Within DD-PBE0 on HSE06 geometries, Zn on Si's site in 3C-SiC (F-43m) (3C polytype, charge -1, spin 1/2, about C3v symmetry, nucleus: C with 3 Si at 1.86 Å and 1 Zn at 2.19 Å, with the most spin) is found to have an isotropic ¹³C hyperfine coupling constant of 47.6 MHz, an axial component b of the carbon-13 hyperfine tensor (A∥ = a + 2b) of 44.9 MHz and an atomic spin population (Voronoi partitioning) of 0.473 electrons.
Within LAK ΔSCF on r²SCAN geometries, the O atom (of those within 4 Å) whose 1s level changes most at an O vacancy (charge 0) in a-In₂O₃ (remark: not checked against measurements; a learned potential made the glass; most sites may ionize in a larger cell; some sites aren't minima in HSE06; some sites include a lasting rearrangement of the glass) is found to have a ΔEB(O 1s) relative to the O average in the defect-free film (mean of 21 sites) of 0.04 eV, an O 1s core-level shift (CLS) from the mean O 1s BE of the defect-free film, minimum across 21 sites of -0.33 eV, a shift in O 1s core-electron binding energy (ΔCEBE) from the O average of the film without defects, maximum of 21 sites of 0.53 eV, a 1σ width of the O 1s core-level shift (CLS) distribution for 21 sites of 0.28 eV, an avg. ΔBE(O 1s) (8 sites bonded to 3 In, vs. mean O BE of the defect-free film) of -0.10 eV and an avg. ΔBE(O 1s) (13 sites bonded to 4 In, vs. mean O BE of the defect-free film) of 0.13 eV.
Ca incorporated on the Hf sublattice (Ca_Hf) in HfZrO₄ (hafnium zirconium oxide) (P2₁, No. 4) (chemically ordered alloy) was studied in HSE06, where its shortest Ca–O bond length, q = 0 equals 2.12 Å, its off-centre displacement of the Ca atom at charge 0 equals 0.24 Å, its shortest Ca–O bond length, q = -2 equals 2.19 Å and its off-centre displacement of the Ca atom at charge -2 equals 0.06 Å.
the reaction H2O* → OH* + H* on Ru(0001) precovered with 1.9 chd per nm² (1.59 nm² cell, chd: 1,3-cyclohexadiene) was studied in optB88-vdW//rev-vdW-DF2 (remark: not checked against measurements), where its reaction energy E_rxn, non-interacting separate adsorbates equals -0.58 eV.
A Zn atom (bonded to 4 O and 1 H; to 5 O without the defect; 1.87 Å from the defect) at an O vacancy holding one H (charge -1; as H on metal; the missing O was bonded to 2 Ga and 2 Zn; nearest metals Zn at 1.8 Å, Zn at 2.2 Å, Ga at 2.7 Å, Ga at 3.1 Å and Ga at 3.4 Å) in amorphous In-Ga-Zn-O (In:Ga:Zn = 1:3:6) was studied in r2SCAN (remark: such values missed their lab check; a learned potential made the glass; it may ionize in a larger cell; metals trap two of the electrons, and in HSE06 such forms are almost never as stable as charge +1; the sign means little, as η is near 1), where its ⁶⁷Zn NQCC (C_Q) equals -14.4 MHz and its electric field gradient asymmetry parameter equals 0.90.
A Cl atom (bonded to Mo) of intact adsorbed MoO2Cl2 on clean In₀.₅Ga₀.₅As(110) (surface coverage 0.69 nm⁻²) was studied in r²SCAN+rVV10 (remark: the alloy is an ordered stand-in), where its Cl-Mo bond distance equals 2.29 Å and its height above the topmost non-hydrogen atom of the adsorbate-free surface equals 3.4 Å.
Within DD-RSH-CAM, C incorporated on the Te sublattice (C_Te) in Bi₃SbTe₆ (R3̄m, No. 166) (ordered alloy, 6c site with 3 Bi nearest neighbors at an average distance of 3.07 Å) is found to have a shortest C–Bi bond length, q = -1 of 2.32 Å, an off-centre displacement of the C atom at charge -1 of 0.98 Å, a shortest C–Bi bond length, q = -2 of 2.25 Å and an off-centre displacement of the C atom at charge -2 of 0.74 Å.
A Ga atom (bonded to 4 O at 1.80 to 1.90 Å) (the 2nd highest in coupling of 5 such) in amorphous In-Ga mixed oxide with a molar In-to-Ga ratio of 1:2 (pristine structure from quench run 6) was studied in r²SCAN with semicore states (remark: such values missed their lab check; a learned potential made the glass), where its ⁷¹Ga QCC (C_Q) equals 21.5 MHz.
Ni substituting for Al at the coincidence interface of RuAl(110) with Si-terminated 3C-SiC(111) (substituting for Al 1.4 Å from the interface plane, one solute atom per 1.64 nm², matched at 13:20 surface cells, rotated by 16.1°, SiC strained by 0.8% and -1.3%) was studied in r2SCAN (remark: not checked against measurements; an idealized interface, with no sites tried inside the SiC), where its bulk-to-segregation-site energy difference for the solute, substitutional in bulk RuAl as reference (negative = exothermic segregation) equals -0.81 eV.
Within PBE0-D3(BJ), the gas-phase reaction MoF4 + NH3 → MoF3(NH2) + HF (remark: not checked against measurements) is found to have a ΔS of reaction at T = 298 K and p = 1 bar of 8 J/(mol K).
self-trapped holes (a peroxide at charge +2) in amorphous In-Zn oxide (In:Zn = 5:1) (arithmetic mean over sites at the VB maximum) was studied in DD-PBE0 (remark: a learned potential made the glass; not checked against measurements, and a related check on crystals missed), where its Ec − ε(2+/0) equals 1.20 eV and its ε(2+/0) − Ev equals 1.34 eV.
Within HSE06-D3(BJ)//r²SCAN+rVV10, the etch step (*O)(*Si)(*SiF)SiF + F2(g) → (*O)(*Si)SiF2 + *SiF2 (F2 breaking the Si-Si dimer bond; O inserted in one of its back bonds) on Si(100)-(2×1), with one F on each dimer atom (1.18 nm² cell) (remark: its k-points omit Γ, so the gap may be too wide) is found to have a computed band gap of the thin slab before the reaction step, including surface states of 2.10 eV, a slab HOMO energy vs. vacuum before the reaction step of -7.21 eV, a LUMO level of the slab before the etch step (E_vac = 0) of -5.11 eV, a computed thin-slab band gap including surface states after the reaction step and removal of any gaseous product of 2.09 eV, a highest occupied eigenvalue of the reacted slab, referenced to the vacuum level, with no gas-phase products present of -7.24 eV and a lowest unoccupied energy level of the slab relative to vacuum after the reaction step and removal of any gaseous product of -5.15 eV.
Within PBEsol ΔSCF on r²SCAN+rVV10 geometries, a surface N atom (bonded to 3 Ga, and to O of the adsorbate; 0.1 Å below the adsorbate-free surface's top heavy atom) beside intact adsorbed O3 on bare GaN(10-10) (coverage 1.01 per nm²) (remark: its lab check passed, but had no case like this; at best metastable, as a reacted form is lower) is found to have a N 1s BE (vs. E_vac of the adsorbate-free surface, one-point calibration to experiment) of 403.69 eV and an EB(N 1s) − EB(substrate N 1s) of 1.61 eV.
An In atom (bonded to 6 O; 3.84 Å from the defect) at an O vacancy holding two H (charge +2; as one H on metal and a hydroxyl; the missing O was bonded to 1 In and 2 Zn; nearest metals Zn at 1.9 Å, Zn at 2.0 Å, In at 2.1 Å, In at 3.3 Å and Ga at 3.4 Å) in amorphous In-Ga-Zn-O (In:Ga:Zn = 3:1:2) was studied in LAK on r²SCAN geometries (remark: such values missed their lab check, which had only other elements; a learned potential made the glass), where its ¹¹⁵In C_Q equals -181 MHz.
Within HSE06 + a hydrogenic model with r²SCAN's band mass, Sc incorporated on the Sr sublattice (Sc_Sr) in cubic O₃SrTi (Pm3̄m, No. 221) (remark: less sure for a partly filled d or f shell; the host's gap is unsure; this method missed its lab check) is found to have an ε(+/0) − Ev of 3.33 eV and an Ec − ε(+/0) of 0.00 eV.
a 4-layer stack of WS2 in AbA CaC AbA BaB stacking (sites lettered from the bottom, anions in capitals) was studied in rev-vdW-DF2 (remark: not checked against measurements; this method probably binds layers somewhat too strongly), where its binding energy per interface between layers equals 22.61 meV Å⁻².
Within rev-vdW-DF2, the reaction SiH3CH3* → SiH2CH3* + H* on Si-terminated IrSi(011) (axes b < a < c) precovered with 2.5 CH2CHCH2 per nm² (supercell area of 1.57 nm²) (remark: this method missed its lab check on clean surfaces' barriers; the clean surface's value is doubtful) is found to have a difference in gas-referenced transition-state energy between the covered and clean surfaces (covered − clean) of 0.28 eV.
tetragonal Hf₀.₅Zr₀.₅O₂:Y,P (P42/nmc, 6.25% Y and 6.25% P relative to all cations) (0 GPa, Hf₁₄Zr₁₄Y₂P₂O₆₄ quasirandom supercell, single configuration) was studied in r2SCAN (remark: not checked against measurements; the tetragonal cell is distorted, and is tetragonal only on average), where its computed E_gap (counting any defect levels) equals 4.60 eV.
migration of the F atom deeper into ZrSi₂ at its Si-terminated (021) surface (b > a > c, F at 1.6 atoms per nm², from the best surface site into the best site within the top 2.58 Å) was studied in RPBE on rescaled rev-vdW-DF2 geometries (remark: not checked against measurements), where its Ea (overall, without ZPE) equals 2.90 eV.
Within RPBE//r²SCAN+rVV10, the reaction Co(acac)2* → Co(acac)2(g) at the added Co atom (originally bonded to 4 Cl) on CoCl₂(101̄4) plus one CoCl₂ unit (1.49 nm² supercell) (remark: not checked against measurements; another spin state is close in energy; its electronic state is in doubt) is found to have an energy required for desorption of the etch product of -0.60 eV.
Within r²SCAN+rVV10, tetragonal (P42/nmc) Hf₀.₅Zr₀.₅O₂ with N on 3.12% and F on 3.12% of the anion sites (0 GPa, Hf₁₆Zr₁₆O₆₀N₂F₂ quasirandom supercell, single configuration) (remark: this method missed its lab check; the tetragonal cell is distorted, and is tetragonal only on average) is found to have a tr(ε^S)/3 (static, relative) of 38.2, a lowest principal static κ at fixed strain of 19.4, an intermediate principal clamped static permittivity ε^S of 43.6 and a maximum principal static dielectric constant, strain-clamped of 51.5.
Ca_i in amorphous Zn₂SiO₄ (defect charge +2, ensemble average over cells) was studied in r²SCAN+rVV10 on r²SCAN geometries (remark: not checked against measurements; a learned potential made the glass; a lower path may be missing), where its barrier for 10 Å migration out of its deepest site equals 2.57 eV.
A Zr atom (bonded to 4 N, and to O of the surface) of intact adsorbed Zr(NMe2)4 on clean MgO(100) (surface coverage 0.71 nm⁻²) was studied in HSE06 ΔSCF on r²SCAN+rVV10 geometries (remark: its lab check passed, but had no case like this; its calibration, in a metal, may not carry over; less sure for a transition metal in a compound), where its Zr 3d5/2 BE (vs. E_vac of the adsorbate-free surface, one-point calibration to experiment) equals 185.09 eV.
Mo(CO)₆* → Mo(CO)₅* + CO* on tetragonal MoSi₂(112) (Si-terminated) with 19.4 Mo/nm² preadsorbed (supercell area of 1.65 nm²) was studied in optB88-vdW//rev-vdW-DF2 (remark: the same calculation in rev-vdW-DF2 missed its lab check on clean surfaces' barriers; an adsorbed state may be short-lived; only an estimate, as no saddle converged), where its activation barrier relative to the adsorbed reactant equals 0.01 eV.
Within r²SCAN-D4//ωB97X-D3(BJ), the gas-phase ligand exchange Ru(CH₂CHCH₂)₂(cod) + Al(CH₃)₃ ⟶ Ru(CH₂CHCH₂)(CH₃)(cod) + Al(CH₂CHCH₂)(CH₃)₂ (cod: 1,5-cyclooctadiene) (remark: not checked against measurements) is found to have a ΔHr(T = 298 K) of 116.7 kJ/mol.
Co incorporated on the Ga sublattice (Co_Ga) in beta-Ga₂O₃ (C2/m, No. 12) (Ga site with 6 O ligands, mean bond length 2.00 Å, net spin moment 1 μB when the charge is +1 and 0 μB when it is 0) was studied in HSE06 (remark: the spin is unsure; such energies were too low in their lab check), where its vertical emission energy for radiative capture of an electron by the defect in charge state +1 equals 2.55 eV and its vertical absorption energy for exciting an electron from the defect at charge 0 to the conduction band equals 3.94 eV.
Within RPBE//rev-vdW-DF2, decomposition of SiCl₃* to SiCl₂* + Cl* on Ru/Si-terminated RuSi(110) in the CsCl structure type, preloaded with 14.4 Si/nm² (supercell area of 0.97 nm²) is found to have an activation barrier relative to the adsorbed reactant of 0.84 eV.
Within RPBE//rev-vdW-DF2, the reaction Sc(N(CH3)2)* → Sc(CH3NCH2)* + H* on Sc/Si-terminated ScSi(010) (axes c < a < b) (remark: the barrier may be too low, as DFT didn't follow the whole path) is found to have an activation barrier relative to the adsorbed reactant of 0.71 eV.
an extra Sb atom in amorphous W64B20N16 (relaxed from the largest voids, mean over sites) was studied in RPBE on r²SCAN geometries (remark: the same calculation in r2SCAN missed its lab check; a learned potential made the glass; the glass settled further at some sites; other atoms move most in some hops; single hops understate the barrier to diffusion), where its lowest hopping barrier (single jump) equals 2.19 eV and its saddle-point energy of the lowest-barrier hop relative to bulk Sb equals 4.53 eV.
Tm-doped Pbcn HfO₂ (6.25 cat.% Tm) with compensating O vacancies on 1.56% of O sites (0 GPa, Hf₃₀Tm₂O₆₃ quasirandom supercell, single configuration) was studied in r²SCAN+rVV10 (remark: not checked against measurements), where its total energy difference with respect to the polar Pca2_1 polymorph equals 92.0 meV per formula unit.
CH₂CCH(CH₂)O on Ir(100) was studied in optB88-vdW//rev-vdW-DF2 (remark: the same calculation in rev-vdW-DF2 missed its lab check), where its energy of formation from CH₄(g), H₂O(g) and H₂(g) equals 3.19 eV.
The reaction O-H* + SiI4 → O-SiI3* + HI (first ligand exchange) on amorphous SiO₂ with a surface OH density of 4.1 nm⁻² (cell area 1.45 nm²) was studied in HSE06-D3(BJ)//r²SCAN+rVV10 (remark: r2SCAN+rVV10 missed its lab check on barriers; one patch of a glass that a learned potential made), where its activation energy Ea measured from the adsorbed state equals 1.42 eV, its energy of the activated complex with the isolated reactants taken as zero equals 0.27 eV, its E(TS) − E(adsorbed products) equals 1.22 eV and its overall barrier for reaction and desorption, taken as the largest uphill energy difference from any earlier to any later state equals 1.42 eV.